| Crystal | System | Functional | C_Q(⁶⁹Ga) [MHz] | N↑ − N↓ in the atom's Voronoi cell [electrons] |
|---|---|---|---|---|
| hexagonal GaN | interstitial W, charge +3, spin 1/2, about Cs symmetry, nucleus: Ga with 4 N at 1.90 to 1.97 Å, 2.95 Å from the atom with the most spin, mean of 2 alike | PBEsol on HSE06 geometries | -23.7 | 0.014 |